Crystal; Case; Method; Remark; Fermi level, counted upwards from the conduction band minimum, at which the ion takes two electrons and parts into a neutral O vacancy and a distant ion (charge +1) [eV]
F_O defect in amorphous InGaZnO4 with a low mass density of 5.24 g cm⁻³; at an O site originally bonded to Ga at 1.86 Å, Ga at 1.90 Å, Zn at 2.03 Å, Zn at 2.27 Å; HSE; "a learned potential made the glass; not checked against measurements; one site in one model; includes a lasting rearrangement of the glass"; 0.58